Calculated properties

[HSE06 with spin–orbit coupling] monoclinic La₂ZnTiO₆ [P2₁/c, #14], holes in the valence band: Seebeck coefficient at 300 K (doping 1e+18 per cm³) = 562 μV/K, Seebeck coefficient at 300 K (doping 1e+19 per cm³) = 369 μV/K, Seebeck coefficient at 300 K (doping 1e+20 per cm³) = 210 μV/K, Seebeck coefficient at 300 K (doping 1e+21 per cm³) = 101 μV/K
[HSE06 with spin–orbit coupling] monoclinic C₄H₅LiO₆ [P2₁, #4], holes in the valence band (remark: The holes are so heavy that they may hop rather than move in bands, which the calculation assumes): Seebeck coefficient at 300 K (doping 1e+18 per cm³) = 793 μV/K, Seebeck coefficient at 300 K (doping 1e+19 per cm³) = 595 μV/K, Seebeck coefficient at 300 K (doping 1e+20 per cm³) = 396 μV/K, Seebeck coefficient at 300 K (doping 1e+21 per cm³) = 199 μV/K
[r2SCAN with spin–orbit coupling] orthorhombic Na₂SiO₃ [Cmc2₁, #36], electrons in the conduction band: Seebeck coefficient at 300 K (doping 1e+18 per cm³) = -398 μV/K, Seebeck coefficient at 300 K (doping 1e+19 per cm³) = -208 μV/K, Seebeck coefficient at 300 K (doping 1e+20 per cm³) = -66 μV/K
[HSE06 with spin–orbit coupling] Sr3O(CO4) [I4/mcm], electrons: Seebeck coefficient at 300 K (doping 1e+18 per cm³) = -724 μV/K, Seebeck coefficient at 300 K (doping 1e+19 per cm³) = -526 μV/K, Seebeck coefficient at 300 K (doping 1e+20 per cm³) = -329 μV/K, Seebeck coefficient at 300 K (doping 1e+21 per cm³) = -138 μV/K
[hybrid DFT (HSE06)] NaCl-type TmBi, holes in the valence band: Seebeck coefficient at 300 K (doping 1e+18 per cm³) = -5 μV/K, Seebeck coefficient at 300 K (doping 1e+19 per cm³) = -5 μV/K, Seebeck coefficient at 300 K (doping 1e+20 per cm³) = -5 μV/K, Seebeck coefficient at 300 K (doping 1e+21 per cm³) = 6 μV/K
[r2SCAN with spin–orbit coupling] BaNbVO6 [P3], electrons (remark: The electrons are so heavy that they may hop rather than move in bands, which the calculation assumes): Seebeck coefficient at 300 K (doping 1e+18 per cm³) = -785 μV/K, Seebeck coefficient at 300 K (doping 1e+19 per cm³) = -586 μV/K, Seebeck coefficient at 300 K (doping 1e+20 per cm³) = -389 μV/K, Seebeck coefficient at 300 K (doping 1e+21 per cm³) = -198 μV/K
[r2SCAN with spin–orbit coupling] hexagonal CaAgBi [P6₃/mmc, #194], holes in the valence band (remark: The undoped crystal's own electrons and holes change the coefficient by 10 μV/K or more up to 10²⁰ per cm³ at 300 K, up to 10²⁰ at 600 K and up to 10²⁰ at 900 K, and the second set's often at heavier doping and lower temperature too. Those values, of which some even have their sign reversed, hang on the overlap, and on giving electrons and holes the same relaxation time. r2SCAN can close a real gap. HSE06 gives these bands no gap): Seebeck coefficient at 300 K (doping 1e+18 per cm³) = -39 μV/K, Seebeck coefficient at 300 K (doping 1e+19 per cm³) = -39 μV/K, Seebeck coefficient at 300 K (doping 1e+20 per cm³) = -34 μV/K, Seebeck coefficient at 300 K (doping 1e+21 per cm³) = 14 μV/K
[HSE06 with spin–orbit coupling] tetragonal SrTiO₃ [P4mm, #99], holes in the valence band: Seebeck coefficient at 300 K (doping 1e+18 per cm³) = 669 μV/K, Seebeck coefficient at 300 K (doping 1e+19 per cm³) = 472 μV/K, Seebeck coefficient at 300 K (doping 1e+20 per cm³) = 286 μV/K, Seebeck coefficient at 300 K (doping 1e+21 per cm³) = 136 μV/K
[HSE06 with spin–orbit coupling] rhombohedral MgB₉N [R3̄m, #166], electrons in the conduction band: Seebeck coefficient at 300 K (doping 1e+18 per cm³) = -481 μV/K, Seebeck coefficient at 300 K (doping 1e+19 per cm³) = -286 μV/K, Seebeck coefficient at 300 K (doping 1e+20 per cm³) = -116 μV/K, Seebeck coefficient at 300 K (doping 1e+21 per cm³) = -44 μV/K
[HSE06 with spin–orbit coupling] orthorhombic MgZn₂S₃ [Imm2, #44], electrons in the conduction band: Seebeck coefficient at 300 K (doping 1e+18 per cm³) = -302 μV/K, Seebeck coefficient at 300 K (doping 1e+19 per cm³) = -127 μV/K, Seebeck coefficient at 300 K (doping 1e+20 per cm³) = -33 μV/K
[r2SCAN with spin–orbit coupling] AgCuGeSe3 [Cc], electrons (remark: The undoped crystal's own electrons and holes change the coefficient by 10 μV/K or more up to 10¹⁸ per cm³ at 300 K, up to 10¹⁹ at 600 K and up to 10²⁰ at 900 K, and the second set's often at heavier doping and lower temperature too. Those values hang on the gap, and on giving electrons and holes the same relaxation time. r2SCAN usually makes a gap too narrow. HSE06 gives these bands a gap of 0.41 eV): Seebeck coefficient at 300 K (doping 1e+18 per cm³) = -93 μV/K, Seebeck coefficient at 300 K (doping 1e+19 per cm³) = -78 μV/K, Seebeck coefficient at 300 K (doping 1e+20 per cm³) = -62 μV/K
[HSE06 with spin–orbit coupling] tetragonal PbS₂ [I4/mcm, #140], electrons in the conduction band: Seebeck coefficient at 300 K (doping 1e+18 per cm³) = -396 μV/K, Seebeck coefficient at 300 K (doping 1e+19 per cm³) = -208 μV/K, Seebeck coefficient at 300 K (doping 1e+20 per cm³) = -68 μV/K
[r2SCAN with spin–orbit coupling] orthorhombic ScAsS₃ [Pnma, #62], electrons in the conduction band (remark: The undoped crystal's own electrons and holes change the coefficient by 10 μV/K or more up to 10¹⁸ per cm³ at 900 K, and the second set's often at heavier doping and lower temperature too. Those values hang on the gap, and on giving electrons and holes the same relaxation time. r2SCAN usually makes a gap too narrow. HSE06 gives these bands a gap of 1.58 eV): Seebeck coefficient at 300 K (doping 1e+18 per cm³) = -600 μV/K, Seebeck coefficient at 300 K (doping 1e+19 per cm³) = -402 μV/K, Seebeck coefficient at 300 K (doping 1e+20 per cm³) = -208 μV/K, Seebeck coefficient at 300 K (doping 1e+21 per cm³) = -17 μV/K
[HSE06 with spin–orbit coupling] orthorhombic Bi₂WO₆ [Pca2₁, #29], holes in the valence band (remark: The holes are so heavy that they may hop rather than move in bands, which the calculation assumes): Seebeck coefficient at 300 K (doping 1e+18 per cm³) = 742 μV/K, Seebeck coefficient at 300 K (doping 1e+19 per cm³) = 544 μV/K, Seebeck coefficient at 300 K (doping 1e+20 per cm³) = 346 μV/K, Seebeck coefficient at 300 K (doping 1e+21 per cm³) = 151 μV/K
[r2SCAN with spin–orbit coupling] monoclinic InB₃O₆ [C2, #5], electrons in the conduction band: Seebeck coefficient at 300 K (doping 1e+18 per cm³) = -430 μV/K, Seebeck coefficient at 300 K (doping 1e+19 per cm³) = -238 μV/K, Seebeck coefficient at 300 K (doping 1e+20 per cm³) = -82 μV/K
[HSE06 with spin–orbit coupling] In6TeO12 [R-3], holes (remark: The holes are so heavy that they may hop rather than move in bands, which the calculation assumes): Seebeck coefficient at 300 K (doping 1e+18 per cm³) = 819 μV/K, Seebeck coefficient at 300 K (doping 1e+19 per cm³) = 621 μV/K, Seebeck coefficient at 300 K (doping 1e+20 per cm³) = 423 μV/K, Seebeck coefficient at 300 K (doping 1e+21 per cm³) = 230 μV/K